Simulation summary

Formula & Space group & Case & experimental value & Method & Remark & Result \\
\hline
trigonal PbSiAs$_{2}$ & P3m1, no. 156 & - & - & AM05+SOC & - & D(E) averaged from about 0.2 eV below to about 0.2 eV above E$_{F}$ 0.348 states/eV per atom; ⟨v$_{F}$⟩ 6.216 10⁵ m/s \\
orthorhombic Os$_{2}$ReYSi$_{2}$ & Cmmm, no. 65 & external pressure of 4.5 GPa & - & GGA-PBE & - & D(E) averaged from about 0.2 eV below to about 0.2 eV above E$_{F}$ 0.698 states/eV per atom \\
iron monosulfide & - & 2D form, -1.5% in-plane uniaxial strain perpendicular to the shortest lattice vector & - & GGA-PBEsol & - & D(E) averaged from about 0.2 eV below to about 0.2 eV above E$_{F}$ 0.511 states/eV per atom; ΔE vs. the undeformed cell 0.906 meV atom⁻¹; uniaxial membrane stress (negative in compression) -0.622 N/m \\
cubic Al$_{4}$YLa & F$\bar{4}$3m, no. 216 & - & - & GGA-PBE & - & D(E) averaged from about 0.2 eV below to about 0.2 eV above E$_{F}$ 0.667 states/eV per atom \\
rhombohedral Zn$_{6}$AgAu & R$\bar{3}$m, no. 166 & external pressure of 5 GPa & - & GGA-PBEsol & - & D(E) averaged from about 0.2 eV below to about 0.2 eV above E$_{F}$ 0.166 states/eV per atom \\
rhombohedral Nb$_{2}$CSi & R$\bar{3}$m, no. 166 & in the Mo$_{2}$CSi lattice & - & GGA-PBEsol & - & D(E) averaged from about 0.2 eV below to about 0.2 eV above E$_{F}$ 0.664 states/eV per atom; ⟨v$_{F}$⟩ 4.951 10⁵ m/s \\
cubic rhodium monogermanide & Pm$\bar{3}$m, no. 221 & - & - & GGA-PBE & - & D(E) averaged from about 0.2 eV below to about 0.2 eV above E$_{F}$ 1.188 states/eV per atom \\
tetragonal PdHfGe & P4/nmm, no. 129 & - & - & GGA-PBEsol & - & D(E) averaged from about 0.2 eV below to about 0.2 eV above E$_{F}$ 0.691 states/eV per atom \\
nickel monotelluride & - & 2D form, +1.2% equibiaxial in-plane strain & - & PW91+SOC & - & D(E) averaged from about 0.2 eV below to about 0.2 eV above E$_{F}$ 0.919 states/eV per atom \\
hexagonal Pt$_{3}$LaB & P6/mmm, no. 191 & - & - & GGA-PBE & - & D(E) averaged from about 0.2 eV below to about 0.2 eV above E$_{F}$ 0.407 states/eV per atom \\
orthorhombic Cu$_{2}$AgCo & Pmm2, no. 25 & uniaxially strained by +0.8% along [001] & - & AM05 & - & D(E) averaged from about 0.2 eV below to about 0.2 eV above E$_{F}$ 0.888 states/eV per atom; ⟨v$_{F}$⟩ 2.923 10⁵ m/s; spin polarization ratio near the Fermi energy -62.04 %; maximum spin magnetic moment on a single atom 1.520 Bohr magnetons; ΔE vs. the undeformed cell 0.332 meV atom⁻¹; σ$_{uniaxial}$ (tensile > 0) 1.137 GPa \\
rocksalt indium mononitride & - & +0.8% (001) biaxial strain & - & RPBE & doubtful & D(E) averaged from about 0.2 eV below to about 0.2 eV above E$_{F}$ 0.029 states/eV per atom \\
Bi2TiAlO6 & P4/mmm & at 3 GPa & - & r2SCAN meta-GGA & - & D(E) averaged from about 0.2 eV below to about 0.2 eV above E$_{F}$ 0.287 states/eV per atom \\
orthorhombic NiFeB$_{2}$ & Imma, no. 74 & +3% (001) biaxial strain & - & GGA-PBEsol & - & D(E) averaged from about 0.2 eV below to about 0.2 eV above E$_{F}$ 0.462 states/eV per atom; spin polarization ratio near the Fermi energy -47.78 %; maximum spin magnetic moment on a single atom 0.860 Bohr magnetons; ΔE vs. the undeformed cell 20.95 meV atom⁻¹; half-trace of the in-plane stress tensor (compression negative) 13.84 GPa \\
hexagonal PdTiGe & P$\bar{6}$2m, no. 189 & -1% (0001) biaxial strain & - & GGA-PBEsol & - & D(E) averaged from about 0.2 eV below to about 0.2 eV above E$_{F}$ 0.521 states/eV per atom; ΔE vs. the undeformed cell 1.999 meV atom⁻¹; half-trace of the in-plane stress tensor (compression negative) -1.982 GPa \\
rhombohedral NiTiSi$_{4}$ & R$\bar{3}$m, no. 166 & - & - & GGA-PBEsol & - & D(E) averaged from about 0.2 eV below to about 0.2 eV above E$_{F}$ 0.342 states/eV per atom; isotropic shear modulus μ (Hill approximation) 80.26 GPa; Young's modulus (Voigt–Reuss–Hill average) 202.7 GPa; elastic stiffness constant C$_{11}$ 229.0 GPa; elastic stiffness constant C$_{12}$ 113.1 GPa; elastic stiffness constant C$_{13}$ 74.35 GPa \\
NiAs-type molybdenum mononitride & - & - & - & DFT-LDA & - & D(E) averaged from about 0.2 eV below to about 0.2 eV above E$_{F}$ 0.454 states/eV per atom; ⟨v$_{F}$⟩ 7.088 10⁵ m/s \\
orthorhombic Al$_{4}$CuRh & Cmmm, no. 65 & - & - & vdW-DF-C09 & - & D(E) averaged from about 0.2 eV below to about 0.2 eV above E$_{F}$ 0.403 states/eV per atom \\
rhombohedral Sb & R-3m & -0.5% uniaxial strain along [11-20] & - & WC & doubtful & D(E) averaged from about 0.2 eV below to about 0.2 eV above E$_{F}$ 0.088 states/eV per atom \\
ScBP2 & P-3m1 & - & - & DFT-LDA & - & D(E) averaged from about 0.2 eV below to about 0.2 eV above E$_{F}$ 0.274 states/eV per atom \\
L12 ScGa3 & Pm-3m & - & - & GGA-PBE & - & D(E) averaged from about 0.2 eV below to about 0.2 eV above E$_{F}$ 0.437 states/eV per atom; ⟨v$_{F}$⟩ 6.435 10⁵ m/s; direction-averaged Drude plasma frequency 6.957 eV; ρ$_{0λ}$ averaged over transport directions 8.802 10⁻¹⁶ Ω m² \\
rhombohedral NiCoFe$_{2}$ & R3m, no. 160 & - & - & GGA-PBE & - & D(E) averaged from about 0.2 eV below to about 0.2 eV above E$_{F}$ 1.151 states/eV per atom; ⟨v$_{F}$⟩ 2.324 10⁵ m/s; spin polarization ratio near the Fermi energy -67.96 %; maximum spin magnetic moment on a single atom 2.548 Bohr magnetons \\
Hf2TaNbC4 & C2/m & -1.5% biaxial strain in the (001) plane & - & r2SCAN meta-GGA & - & D(E) averaged from about 0.2 eV below to about 0.2 eV above E$_{F}$ 0.271 states/eV per atom; ΔE vs. the undeformed cell 11.45 meV atom⁻¹; half-trace of the in-plane stress tensor (compression negative) -10.63 GPa \\
PtFe & R-3m & +3% shear strain between [0001] and [1-100] & unstrained PtFe (CuAuI type, P4/mmm): ordered moment 2.8 μB (for Fe, 300 K, atomically ordered) & GGA-PBE & - & D(E) averaged from about 0.2 eV below to about 0.2 eV above E$_{F}$ 0.817 states/eV per atom; ⟨v$_{F}$⟩ 4.250 10⁵ m/s; spin polarization ratio near the Fermi energy -54.61 %; maximum spin magnetic moment on a single atom 2.933 Bohr magnetons; ΔE vs. the undeformed cell 2.658 meV atom⁻¹; τ$_{shear}$ 1.961 GPa \\